Simulation summary

amorphous indium gallium zinc oxide with an atomic ratio of In:Ga:Zn = 3:1:1, O atom (neighbours Zn at 1.91 Å (which has 4 O), Zn at 1.99 Å (4 O), Zn at 2.08 Å (4 O), In at 2.27 Å (6 O); 2.49 Å from the defect) at an O vacancy holding two H (charge +1; as two H on metals; the missing O was bonded to 1 In and 3 Zn; nearest metals Zn at 2.0 Å, Zn at 2.1 Å, In at 2.2 Å, Zn at 2.8 Å and Zn at 3.3 Å) by LAK on r2SCAN geometries (remark: a learned potential made the glass; the structure isn't a minimum in HSE06; this form is never the stable one in HSE06) → one-third of the trace of the ¹⁷O hyperfine tensor -22.7 MHz, smallest-magnitude ¹⁷O A-tensor principal component -0.6 MHz, intermediate-magnitude principal component of the oxygen-17 hyperfine interaction -0.9 MHz, ¹⁷O hyperfine tensor eigenvalue of greatest magnitude -66.5 MHz
gaseous GaI⁺, doublet, cation of: gallium monoiodide by ωB97X-D3(BJ) (remark: the ion may have a lower form) → ZPE 0.014 eV, harmonic frequency 232 cm^-1
gas-phase dissociation SiMe2Ph⁻ → SiMe2⁻ + Ph by ωB97M-V//ωB97X-D3(BJ) (remark: not checked against measurements) → 0 K dissociation energy 3.96 eV
tolbachite (cupric chloride) in C2/m by rev-vdW-DF2 (remark: open d shells are described poorly without a U) → shortest Cl-Cl interatomic distance 3.146 Å, minimum Cl-Cu distance 2.289 Å, shortest Cu-Cu interatomic distance 3.326 Å
amorphous indium zinc oxide (In:Zn = 1:1 in atomic ratio) with interstitial oxygen, charge -1, with O bonded to Zn at 1.97 Å, Zn at 2.04 Å, In at 2.14 Å by r²SCAN (remark: a learned potential made the glass) → Bader charge on that O atom -0.88 e
isolated Ge⁰–Tc⁰ atom pair, lowest electronic state found, head-on collision, by centre-of-mass energy by scalar-relativistic r2SCAN (remark: not checked against measurements; r2SCAN's free Tc atom has a configuration that isn't the lowest in CCSD(T)) → minimum approach distance at an energy of 1 eV 1.755 Å, minimum approach distance at an energy of 3 eV 1.691 Å, minimum approach distance at an energy of 10 eV 1.551 Å, minimum approach distance at an energy of 30 eV 1.352 Å, minimum approach distance at an energy of 100 eV 1.090 Å
the reaction CCN* → CN* + C* on Si-terminated tetragonal MoSi2(112) by rev-vdW-DF2 → stretched C–C distance of the dissociating bond in the transition state 2.12 Å, ν‡ (magnitude of the imaginary frequency, fixed slab) 270 cm^-1, transition-state net Bader charge of the adsorbate -2.59 e, ΔZPE‡ (forward) -0.07 eV
aqueous Si-N acid hydrolysis of Si(NHSiH3)(NH2)2-NHSiH3 (SiN cluster model) with H3O⁺, 3 further explicit waters, etchant at 1 mol/L, associative path by PBE0-D3(BJ)/SMD//B3LYP-D4 (remark: this method missed its lab check; in ωB97M-V/SMD it lies below a neighboring minimum, so is no barrier from that side) → ΔG‡ of TS3 (step with 3 H transfers) with respect to the separated reactants at 25 °C -9.1 kJ mol⁻¹, fourth transition-state free energy with respect to infinitely separated reactants (hydrogen transfer, 25 °C) -5.9 kJ mol⁻¹
gas-phase reaction WF6 → WF5 + F by a collision-limit estimate on PBE0-D3(BJ) with Lindemann falloff (remark: not checked against measurements) → upper-limit log10 k (k in s⁻¹) at 300 °C with 100 Pa of N2 as bath gas -24.7
isolated O⁰–Os⁰ atom pair, lowest electronic state found, the interaction energy over the bare nuclei's repulsion by scalar-relativistic r2SCAN (remark: not checked against measurements) → φ(r = 0.5 Å) 0.0512, φ(r = 0.6 Å) 0.0332, φ(r = 0.7 Å) 0.0212
pristine TiN(100), reaction [C2H6N]* + Ru(dmbd)(CO)3 → [C2H6N]Ru(dmbd)(CO)2* + CO (Ru(dmbd)(CO)3 = tricarbonyl(2,3-dimethylbutadiene)ruthenium) at a full inhibitor layer of bis(dimethylamino)dimethylsilane (bound by SiMe2(NMe2)2 → SiC4H12N* + C2H6N*; 1.1 per nm²), 1.78 nm² cell by optB88-vdW//r2SCAN+rVV10 (remark: not checked against measurements; its electronic state is in doubt) → energy of the adsorbed products relative to the separated reactants 0.46 eV
OH-terminated α-cristobalite SiO2(101) (4.9 single silanols/nm²), etch step (*NH)3SiF + H2O(g) → (*NH)2SiF(OH) + *NH2 (H2O breaking the Si-N back bond; NH in place of three of the site's O neighbours), 1.63 nm² cell by rev-vdW-DF2//r2SCAN+rVV10 (remark: r2SCAN+rVV10 missed its lab check on barriers) → activation barrier relative to the adsorbed state 1.44 eV, energy of the TS referenced to the separated reactants 0.77 eV, reverse activation barrier, Ea,rev 0.71 eV